Simulation summary

Calculations on silver substituting for germanium (AgGe) in Mn$_3$Ge (P6$_3$/mmc) (25% Ag-doped) with HISS yield a D(E) averaged from about 0.4 eV below to about 0.4 eV above E$_F$ of 0.384 states/eV per atom, an electron spin polarization in an energy window around E$_F$ of -35.43 %, a total spin moment m$_s$ of the cell of 44.36 Bohr magnetons and a maximum local spin moment of 3.784 Bohr magnetons. With PBEsol, we obtain for indium substituting for gallium (InGa) (4-fold site) in Y$_2$Pt$_4$Ga$_3$Si (C222) (substitution level 1/9) (remark: doubtful: it relaxed to a cell whose proportions differ from the given one's by over 8%) a D(E) averaged from about 0.4 eV below to about 0.4 eV above E$_F$ of 0.439 states/eV per atom. Calculations on Sn substituting for Al (12-fold site) in IrCuAl2 (Cmme) (1 in 24) with HISS yield a D(E) averaged from about 0.4 eV below to about 0.4 eV above E$_F$ of 0.103 states/eV per atom. Calculations on tungsten substituting for indium (WIn) in B2 PdIn (substitution level 1/16) with rev-vdW-DF2 yield a D(E) averaged from about 0.4 eV below to about 0.4 eV above E$_F$ of 0.500 states/eV per atom.